DFT results

At the SevenNet-0 (machine-learned potential) level, Nb2Fe3Mo in R-3m shows a K<sub>0</sub> of 175 GPa.

At the DFT-HSE06 level, Hf<sub>3</sub>Ru<sub>4</sub>Zn in R-3m, no. 166 (+3% equibiaxial strain in (0001)) shows a DOS near E<sub>F</sub> (about ±0.2 eV) of 0.314 states/eV per atom, a total energy per atom referenced to zero strain of 30.99 meV per atom and a ⟨σ<sub>∥</sub>⟩ (tension positive) of 10.19 GPa.